{"formula": "H-saturated Si(001)-(2×1) with in-plane strain εxx = εyy = −3.0%", "case": "neutral Pb atom on Si's site, simulation cell of area 2.22 nm²", "xc": "r²SCAN+rVV10", "mean length of the Pb atom's bonds to the host (in the sixth atomic layer) [Å]": 2.55, "mean length of the Pb atom's bonds to the host (in the ninth atomic layer) [Å]": 2.54}
{"formula": "amorphous InGaZnO4 with a low mass density of 4.75 g cm⁻³", "case": "O atom (bonded to 2 In, 1 Ga and 1 Zn; 3.03 Å from the defect) at an O vacancy (charge +2; the missing O was bonded to 2 In and 1 Zn; nearest metals In at 2.5 Å, Zn at 2.6 Å, In at 2.7 Å, Ga at 3.3 Å and Ga at 3.6 Å)", "xc": "HSE06 on r²SCAN geometries", "remark": "such values missed their lab check; a learned potential made the glass; the structure isn't a minimum in HSE06; includes a lasting rearrangement of the glass; the sign means little, as η is near 1", "nuclear quadrupole coupling constant C_Q of ¹⁷O [MHz]": -3.48}